First-principles data

| crystal | system | theory | shortest Cl–W bond length to the surface [angstrom] | max. Cl-W bond length (adsorbate-substrate) [angstrom] | z coordinate relative to the highest non-hydrogen atom of the slab without adsorbate [angstrom] |
|---|---|---|---|---|---|
| bare W(110) | Cl atom (bonded to 3 W of the surface) of adsorbed atomic Cl, coverage 0.88 per nm² | r2SCAN+rVV10 | 2.48 | 2.58 | 1.9 |